DFT results

Task: estimate the LDA on PBEsol geometries result for random substitution of iridium by magnesium in iridium (Fm-3m) (concentration of 5.8 per 100 host sites).
Answer: density of states at the Fermi level 0.87 states/(eV atom)

Task: estimate the RPBE on rescaled r2SCAN geometries result for a suspended (010)-oriented film, 4.96 nm in thickness, of titanium disilicide (Cmcm) (36 atomic layers thick, Si surface and Ti subsurface layers on each side, 1.99 Å apart before relaxation).
Answer: density of states at the Fermi level 0.330 states/(eV atom)